[r2SCAN ΔSCF] wurtzite AlN [P63mc, #186], Pt(Al), charge -3, atom: Al with 4 N at 1.88 to 1.99 Å and 1 Pt at 2.45 Å, 2.4 Å from the defect (remark: such values missed their lab check, which had only other elements): Al 2p core-electron binding energy shift (ΔCEBE) relative to the pristine lattice = -1.77 eV, initial-state contribution to the Al 2p core-level shift relative to the perfect crystal = -1.58 eV, core-hole screening component of the aluminum 2p XPS chemical shift vs. the defect-free crystal = -0.19 eV
[HSE06 ΔSCF on r2SCAN geometries] sapphire (Al2O3), Si(Al)-V(O) complex, charge -1, atom: Al with 5 O at 1.87 to 2.07 Å and 1 Si at 2.34 Å, 2.0 Å from the defect (remark: such values missed their lab check, which had only other elements): Al 2p core-electron binding energy shift (ΔCEBE) relative to the pristine lattice = -1.79 eV